Task: estimate the HSE06+BSE result for orthorhombic N in C222₁ (at 1 GPa).
Answer: binding energy of the first direct exciton 5.883 eV, E_opt (first bright exciton) 7.643 eV, optical absorption threshold at 10 per micron 7.584 eV, reflectivity at 589 nm 3.379 % and index of refraction n for 589 nm light 1.450
Experimentally, N2 (solid) at ambient pressure has a refractive index of 1.22 (at 488 nm, 60 K).

Q: What does HSE06+BSE give for SrCdCr2O8 in I-4m2?
A: The binding energy of the first direct exciton is 2.182 eV and the E_opt (first bright exciton) is 2.252 eV.

Q: What does G0W0+BSE give for monoclinic C₈H₁₈N₂O₄ in C2/m (at 4 GPa)?
A: The binding energy of the first direct exciton is 2.856 eV and the refractive index at 589 nm including excitonic effects is 1.681.

Q: What does HSE06+BSE give for monoclinic C₈H₆Se₂ in P2₁/c (at 1 GPa)?
A: The binding energy of the first direct exciton is 0.745 eV and the E_opt (first bright exciton) is 2.558 eV.

Task: estimate the HSE06+BSE result for monoclinic Cl₆InTl in C2 (-3.6% biaxial strain in the (001) plane).
Answer: binding energy of the first direct exciton 1.268 eV, E_opt (first bright exciton) 2.835 eV and refractive index at 589 nm including excitonic effects 2.066

Q: What does G0W0+BSE give for orthorhombic O₃ScY in Pnma?
A: The binding energy of the first direct exciton is 0.602 eV, the E_opt (first bright exciton) is 6.200 eV, the optical absorption threshold at 10 per micron is 6.095 eV, the reflectivity at 589 nm is 12.44 % and the index of refraction n for 589 nm light is 2.090.

Task: estimate the HSE06+BSE result for trigonal CdCl₆RbSb in P312 (+2.4% biaxial strain in the (0001) plane, other dimensions held).
Answer: binding energy of the first direct exciton 1.022 eV, E_opt (first bright exciton) 3.309 eV and refractive index at 589 nm including excitonic effects 2.042

Q: What does HSE06+BSE give for C2H4N2O2 in P21/c?
A: The binding energy of the first direct exciton is 1.905 eV, the E_opt (first bright exciton) is 4.244 eV and the refractive index at 589 nm including excitonic effects is 1.812.

Q: What does HSE06+BSE give for trigonal B₂CaF₈ in P3̄m1?
A: The binding energy of the first direct exciton is 1.841 eV, the E_opt (first bright exciton) is 8.957 eV and the refractive index at 589 nm including excitonic effects is 1.429.
Experimentally, B2CaF8 (Pbca) has a refractive index of 1.36 (single crystal, at 589 nm, middle principal value).

Task: estimate the HSE06+BSE result for trigonal AlO₃Si in P3̄1m (+2% uniaxial strain along [1-100]) (remark: doubtful: the reference from which the result counts may be unsound).
Answer: binding energy of the first direct exciton 1.129 eV

Q: What does HSE06+BSE give for CsTaAs2O8 in C2/m (+1% biaxial strain in the (010) plane)?
A: The binding energy of the first direct exciton is 1.216 eV, the E_opt (first bright exciton) is 3.990 eV and the refractive index at 589 nm including excitonic effects is 1.830.

Q: What does G0W0+BSE give for rhombohedral B₂GeMgO₆ in R3̄ (+3% shear strain between [1-100] and [0001])?
A: The binding energy of the first direct exciton is 0.868 eV, the E_opt (first bright exciton) is 6.924 eV and the refractive index at 589 nm including excitonic effects is 1.796.